Computed values

HSE06 ΔSCF on r2SCAN+rVV10 geometries run on clean m-HfO2(-111), surface Hf atom (bonded to 6 O, and to Cl of the adsorbate; 1.3 Å below the adsorbate-free surface's top heavy atom; one of 2 alike) beside intact adsorbed BCl3, θ = 0.76 nm⁻² (remark: its lab check passed, but had no case like this; less sure for a transition metal in a compound) finished: core-level Hf 4f7/2 binding-energy shift (relative to the substrate's own line) = 0.15 eV